First-principles data

α-SnSe (space group Pnma), Sn 3d5/2 core level by HSE -> binding energy relative to the valence band maximum 482.76 eV
Ca4PdO6 (space group R-3c), O 1s core level by HSE -> binding energy relative to the valence band maximum 526.38 eV
ScSb3Te6 (space group R-3m), Te 3d core level, reference: NiTe2, in space group 164 by r²SCAN -> binding energy relative to the valence band maximum 572.14 eV, shift in binding energy -0.48 eV, initial-state contribution to the binding energy shift -0.92 eV, core-level shift due to final-state effects 0.44 eV
CaCu2O3 (space group Pmmn), O 1s core level, reference: IrO2, in space group 136 by r²SCAN -> binding energy relative to the valence band maximum 528.78 eV, shift in binding energy -1.22 eV, initial-state contribution to the binding energy shift -2.01 eV, core-level shift due to final-state effects 0.79 eV